compound  case  functional  remark  activation barrier (from the adsorbed state) [eV]  transition-state energy (relative to the separated reactants) [eV]  reverse barrier (from the adsorbed products) [eV]  overall barrier (largest rise from any state to a later one, desorption included) [eV]
α-cristobalite SiO2(101) with 4.9 single silanols per nm²  reaction O-Ga(NMe2)2* + H2O → O-Ga(NMe2)(OH)* + HNMe2 (co-reactant's ligand exchange; following O-H* + Ga(NMe2)3 → O-Ga(NMe2)2* + HNMe2; the grafted Ga is bonded to one O and one OH of the surface), 1.63 nm² cell  r2SCAN+rVV10  this method missed its lab check on barriers; a barrierless path may exist  0.26  -0.70  0.71  1.26